First-principles data

Crystal & Space group & measured & Functional & Remark & Result \\
\hline
Sc₄PS₂ & Cmcm, orthorhombic & - & r²SCAN & - & resistivity times mean free path along worst axis 28.5 ×10⁻¹⁶ Ω m² \\
calcium cerium titanium phosphide (Ca₃Ce₂TiP₆) & C2/m, monoclinic & - & r2SCAN shifted to the HSE06 gap & - & calculated onset above band gap 0.65 eV; onset of direct absorption at 10 per μm 1.36 eV; direct absorption at 589 nm 62 per μm; efficiency of an ideal solar cell 0.5 μm thick by direct absorption 11.1 % \\
MgFe₄(PO₄)₄ & P-1, triclinic & - & r2SCAN+U & - & volume 14.3 Å³/atom \\
ordered HgTe₀.₅Se₀.₅ & R3m, rhombohedral & - & r2SCAN+rVV10 & metallic, and in good metals electrons carry most of the heat & bulk over shear modulus 3.89; longitudinal sound speed 2.83 km/s; transverse sound speed 1.24 km/s; mean sound speed 1.40 km/s; Debye temperature 131 K; minimum lattice thermal conductivity 0.29 W/(m K) \\
LaAsS & I4/mmm, tetragonal & - & r²SCAN & - & shear modulus 50.2 GPa; Young's modulus 125 GPa; Poisson ratio 0.24; density 5.73 g/cm³; hydrostatic bulk modulus 80.9 GPa; universal anisotropy index 0.25 \\
Pd4Ag & R-3m & - & r²SCAN & - & nearest neighbours (Pd–Pd) 2.76 Å; nearest neighbours (Ag–Ag) 2.78 Å \\
ErOF & R-3m & ErOF (phase not stated): density 8.65 g/cm³ & r²SCAN & 4f levels left out & energy above hull 0.0 meV/atom; density 8.91 g/cm³ \\
Ca-Mg-Ag compound CaMgAg₂ & P4/mmm, tetragonal & - & r²SCAN & - & colour CIELAB (L*) 91; colour CIELAB (a*) -2; colour CIELAB (b*) 1; colour CIELAB (C*) 2 \\